Calculated properties

Formula	System	Theory	Remark	Passivation reaction energy relative to F$_2$ molecules, with the Fermi level at In$_{0.5}$Ga$_{0.5}$As midgap (negative if exothermic) [eV]	Passivation reaction energy (negative if exothermic) from 2 HF, releasing H2 (Fermi level at mid-gap of In0.5Ga0.5As) [eV]
V_As–2F complex near the Al$_2$O$_3$/cation-terminated In$_{0.5}$Ga$_{0.5}$As(001) interface	2.0 Å into In$_{0.5}$Ga$_{0.5}$As from interface 1 (cation-terminated top (001) face of In$_{0.5}$Ga$_{0.5}$As, in contact with Al$_2$O$_3$)	DFT (r2SCAN)	one site in one model; includes a wider rearrangement of the stack; not checked against measurements	-7.91	-2.28